{"compound": "AlN (aluminium nitride)", "system": "defect pair of scandium replacing aluminum and oxygen replacing nitrogen, charge -1, atom: Al with 1 O at 1.77 Å and 3 N at 1.87 to 1.91 Å, 1.8 Å from the defect", "method": "HSE06 ΔSCF on r2SCAN geometries", "remark": "such values missed their lab check, which had only other elements", "core-level Al 2p binding-energy shift (relative to the perfect crystal) [eV]": -0.21}
{"compound": "monoclinic HfO2(001) between Ti3AlC(001) electrodes", "system": "Al atom (bonded to 8 Ti at 2.63 to 2.84 Å and 1 Nb at 2.65 Å; bonded to the added Nb; 0.3 Å into the electrode from the electrode's outer plane) at Nb on Hf's site (2.2 Å into the monoclinic HfO2(001) from the electrode's outer plane) in a stack", "method": "PBEsol ΔSCF on r2SCAN geometries", "remark": "atoms' shifts narrowly missed their lab check; one small model of the interface; the stack's own moments are left out; the frozen core made Al's shifts 12% off in test molecules", "core-level Al 2p binding-energy shift (relative to the mean line inside the electrode without the defect) [eV]": -0.72, "initial-state part of the Al 2p shift (relative to the mean line inside the electrode without the defect) [eV]": -0.68, "final-state (screening) part of the Al 2p shift (relative to the mean line inside the electrode without the defect) [eV]": -0.04}
{"compound": "amorphous Al2O3 on the (001) surface of bixbyite In2O3", "system": "Al atom (bonded to 1 F at 1.73 Å and 4 O at 1.80 to 1.96 Å; bonded to the added F; 1.7 Å into the amorphous Al2O3 from the interface) at an O vacancy with added F (charge +1; 1.4 Å into the amorphous Al2O3 from the interface) in a stack", "method": "HSE06 ΔSCF", "remark": "atoms' shifts narrowly missed their lab check; one small model of the interface; the frozen core made Al's shifts 12% off in test molecules", "core-level Al 2p binding-energy shift (relative to the same atom without the defect) [eV]": 0.65}
{"compound": "C-type yttrium sesquioxide", "system": "defect pair of nitrogen replacing oxygen and aluminum replacing yttrium, charge -1, on the Y site with 6 O at 2.25 to 2.33 Å, atom: Al with 3 O at 1.87 to 1.94 Å and 1 N at 1.91 Å, part of the defect", "method": "PBEsol ΔSCF on r2SCAN geometries", "remark": "such values missed their lab check, which had only other elements", "core-level Al 2p binding-energy shift (relative to Al on Y's site at charge 0) [eV]": -0.81}
{"compound": "TiN(001)/amorphous Al2O3/TiN(001) with an excess of 5.2 O atoms nm⁻²", "system": "Al atom (bonded to 4 O at 1.70 to 1.79 Å; bonded to the added O; 2.8 Å into the amorphous Al2O3 from the electrode's outer plane) at interstitial O (1.7 Å into the amorphous Al2O3 from the electrode's outer plane) in a stack", "method": "r2SCAN ΔSCF", "remark": "atoms' shifts narrowly missed their lab check; one small model of the interface; the stack has a lower, rebuilt form; includes a wider rearrangement of the stack; atoms move off their sites; the frozen core made Al's shifts 12% off in test molecules", "core-level Al 2p binding-energy shift (relative to the same atom without the defect) [eV]": -0.87}
{"compound": "monoclinic hafnium(IV) oxide", "system": "defect pair of tantalum replacing hafnium and aluminum replacing hafnium, charge 0, atom: Al with 6 O at 1.85 to 2.07 Å, part of the defect", "method": "HSE06 ΔSCF on r2SCAN geometries", "remark": "such values missed their lab check, which had only other elements", "core-level Al 2p binding-energy shift (relative to Al on Hf's site at charge -1) [eV]": 0.16}
{"compound": "Al2O3 film on the As-terminated In0.5Ga0.5As(001) substrate", "system": "Al atom (bonded to 1 F at 1.70 Å and 4 O at 1.82 to 2.03 Å; bonded to the added F; 2.3 Å into the amorphous Al2O3 from the interface) at an As dangling bond (backed by one As, one Ga and one In) with added F (charge -2; at the interface) in a stack", "method": "r2SCAN ΔSCF on HSE06 geometries", "remark": "atoms' shifts narrowly missed their lab check; one small model of the interface; the alloy is an ordered stand-in; the passivant doesn't stay bonded at the defect; the defect has rebonded away from its first site; the frozen core made Al's shifts 12% off in test molecules", "core-level Al 2p binding-energy shift (relative to the same atom without the defect) [eV]": -1.14}
{"compound": "ZrO2 on Al2O3 (both amorphous)", "system": "Al atom (bonded to 4 O at 1.84 to 1.87 Å; 1.7 Å from the defect's centre; 2.7 Å into the amorphous Al2O3 from the interface) at an O vacancy (charge 0; 1.1 Å into the amorphous Al2O3 from the interface) in a stack", "method": "r2SCAN ΔSCF on HSE06 geometries", "remark": "atoms' shifts narrowly missed their lab check; one small model of the interface; the frozen core made Al's shifts 12% off in test molecules", "core-level Al 2p binding-energy shift (relative to the same atom without the defect) [eV]": -0.96}
{"compound": "Al2O3 on Si(001)", "system": "Al atom (bonded to 4 O at 1.74 to 1.84 Å; 2.8 Å from the defect's centre; 2.8 Å into the amorphous Al2O3 from the interface) at an O vacancy (charge +2; 4.3 Å into the amorphous Al2O3 from the interface) in a stack", "method": "HSE06 ΔSCF", "remark": "atoms' shifts narrowly missed their lab check; one small model of the interface; includes a wider rearrangement of the stack; an unsure alignment; the frozen core made Al's shifts 12% off in test molecules", "core-level Al 2p binding-energy shift (relative to the mean line inside the amorphous Al2O3 without the defect) [eV]": 0.40}
{"compound": "AlAs (aluminium arsenide)", "system": "beryllium replacing aluminum, charge -1, atom: Al with 4 As at 2.45 to 2.48 Å, 4.0 Å from the defect", "method": "PBEsol ΔSCF on r2SCAN geometries", "remark": "such values missed their lab check, which had only other elements; one k-point can split like atoms by about 0.3 eV", "core-level Al 2p binding-energy shift (relative to the perfect crystal) [eV]": -0.33}
{"compound": "amorphous Al2O3 on β-Ga2O3(-201)", "system": "Al atom (bonded to 4 O at 1.73 to 1.81 Å; 2.1 Å from the defect's centre; 4.0 Å into the amorphous Al2O3 from the interface) at an O vacancy (charge +2; 4.4 Å into the amorphous Al2O3 from the interface) in a stack", "method": "r2SCAN ΔSCF on HSE06 geometries", "remark": "atoms' shifts narrowly missed their lab check; one small model of the interface; the glass has partly ordered; the frozen core made Al's shifts 12% off in test molecules", "core-level Al 2p binding-energy shift (relative to the same atom without the defect) [eV]": 1.66}
{"compound": "alpha-aluminum(III) oxide", "system": "defect pair of lanthanum replacing aluminum and lanthanum replacing aluminum, charge 0, atom: Al with 6 O at 1.83 to 2.12 Å, 4.7 Å from the defect", "method": "r2SCAN ΔSCF", "remark": "such values missed their lab check, which had only other elements", "core-level Al 2p binding-energy shift (relative to the perfect crystal) [eV]": 0.27, "initial-state part of the Al 2p shift (relative to the perfect crystal) [eV]": 0.28, "final-state (screening) part of the Al 2p shift (relative to the perfect crystal) [eV]": -0.01}
{"compound": "Al2O3 on InGaZn4O7 (both amorphous)", "system": "Al atom (bonded to 3 O at 1.76 to 1.78 Å and 1 N at 1.89 Å; bonded to the added N; 5.2 Å into the amorphous Al2O3 from the interface) at an O vacancy with added N (charge +1; 5.3 Å into the amorphous Al2O3 from the interface) in a stack", "method": "HSE06 ΔSCF", "remark": "atoms' shifts narrowly missed their lab check; one small model of the interface; the frozen core made Al's shifts 12% off in test molecules", "core-level Al 2p binding-energy shift (relative to the same atom without the defect) [eV]": 0.11}
{"compound": "Al2SiO5 layer on the (0001) surface of GaN", "system": "Al atom (bonded to 5 O at 1.75 to 1.96 Å; bonded to the added O; 2.8 Å into the amorphous Al2SiO5 from the interface at the Ga face (0001) of GaN) at a Ga dangling bond (backed by three N) with added OH (charge 0; 0.2 Å into the amorphous Al2SiO5 from the interface at the Ga face (0001) of GaN) in a stack", "method": "HSE06 ΔSCF", "remark": "atoms' shifts narrowly missed their lab check; one small model of the interface; the frozen core made Al's shifts 12% off in test molecules", "core-level Al 2p binding-energy shift (relative to the same atom without the defect) [eV]": 0.38}
{"compound": "MgO (magnesium monoxide)", "system": "defect pair of lithium replacing magnesium and aluminum replacing magnesium, charge 0, atom: Al with 6 O at 1.93 to 2.02 Å, part of the defect", "method": "PBEsol ΔSCF on r2SCAN geometries", "remark": "such values missed their lab check, which had only other elements", "core-level Al 2p binding-energy shift (relative to Al on Mg's site at charge +1) [eV]": -0.42}
{"compound": "Al2O3 on InGaZnO4 (both amorphous)", "system": "Al atom (bonded to 4 O at 1.77 to 1.96 Å and 1 F at 1.78 Å; bonded to the added F; 3.3 Å into the amorphous Al2O3 from the other interface) at an O vacancy with added 2 F (charge 0; 5.6 Å into the amorphous Al2O3 from the interface) in a stack", "method": "HSE06 ΔSCF", "remark": "atoms' shifts narrowly missed their lab check; one small model of the interface; the frozen core made Al's shifts 12% off in test molecules", "core-level Al 2p binding-energy shift (relative to the mean line inside the amorphous Al2O3 without the defect) [eV]": 0.64}
{"compound": "rhombohedral perovskite lanthanum aluminium oxide", "system": "strontium replacing lanthanum, charge -1, atom: Al with 6 O at 1.89 to 1.92 Å, 3.3 Å from the defect", "method": "PBEsol ΔSCF on r2SCAN geometries", "remark": "such values missed their lab check, which had only other elements", "core-level Al 2p binding-energy shift (relative to the perfect crystal) [eV]": -0.09}
{"compound": "Al2O3 on In3GaZn2O8 (both amorphous)", "system": "Al atom (bonded to 3 O at 1.71 to 1.78 Å and 1 N at 1.89 Å; bonded to the added N; 0.5 Å into the amorphous Al2O3 from the interface) at an O vacancy with added N (charge +1; 0.1 Å into the amorphous In3GaZn2O8 from the interface) in a stack", "method": "HSE06 ΔSCF", "remark": "atoms' shifts narrowly missed their lab check; one small model of the interface; the frozen core made Al's shifts 12% off in test molecules", "core-level Al 2p binding-energy shift (relative to the same atom without the defect) [eV]": 0.59}